Computed values

Q: What does HSE06 give for Cs4OsO4 (I4/m, #87)?
A: The calculated bandgap energy is 2.24 eV.

Q: What does r²SCAN+rVV10 give for TlInSiS4 (Pnma, #62)?
A: The mean Bader effective charge Q_B of Tl is 0.69 e, the mean Bader effective charge Q_B of In is 1.31 e, the mean Bader effective charge Q_B of Si is 2.68 e and the mean Bader effective charge Q_B of S is -1.17 e.

Q: What does r2SCAN give for Ca2Zn3Ga4Sn (P-4m2, #115)?
A: The bulk modulus is 61 GPa.

Task: estimate the r2SCAN result for Zr6C4P (Cmcm).
Answer: mean Bader effective charge Q_B of Zr 1.72 e, mean Bader effective charge Q_B of C -2.12 e and mean Bader effective charge Q_B of P -1.86 e

Task: estimate the r2SCAN result for Ta3W (R-3m).
Answer: absorption cross section per unit volume of a small sphere in water from 400 to 700 nm 14 μm²/μm³ and absorption cross section per unit volume of a small sphere in water from 700 to 1350 nm 6.2 μm²/μm³

Q: What does r2SCAN give for CuNbO3 (R-3, #148)?
A: The effective hole mass parallel to the ab plane is 9.1 m₀ and the c-axis hole effective mass is 9.5 m₀.

Q: What does HSE06 give for Tc2O2F3 (C2/c, #15)?
A: The calculated direct band gap is 1.19 eV.

Task: estimate the r2SCAN result for La6InGa (P4/mmm, #123).
Answer: imaginary part of the interband dielectric function at 3 eV 8.8 and imaginary part of the interband dielectric function at 5 eV 6.9